{"compound": "one F atom on free-standing graphene with a divacancy whose 4 rim atoms each carry one H", "method": "transition-state theory on rev-vdW-DF2 on r2SCAN+rVV10 geometries", "remark": "not checked against measurements; the highest hop lies on one face, not in the crossing; rough, by a factor of ten or more; no tunnelling", "decimal logarithm of the 25 °C crossing rate in s⁻¹ over the through-sheet barrier from the as-landed state": -15.2, "decimal logarithm of the 400 °C crossing rate in s⁻¹ over the through-sheet barrier from the as-landed state": 0.7}